When Sr2ScIn3O8 (space group R-3m) is calculated with DFT-r2SCAN (remark: doubtful), the reciprocal of the direction-averaged inverse hole effective mass is 2.202 m_e.